Simulation summary

According to DFT (r2SCAN), magnesium tetraphosphide (MgP4) (P2_1/c) has a theoretical VBM–CBM gap of 0.78 eV. According to HSEsol, Ni3Ga2Al (P-3m1) has a theoretical VBM–CBM gap of 0.00 eV. According to HSEsol, W2MoCrN4 (P-6m2) has a theoretical VBM–CBM gap of 0.00 eV. At the hybrid DFT (HSE06) level, Cu7Ag3 (P4mm) shows a theoretical VBM–CBM gap of 0.00 eV.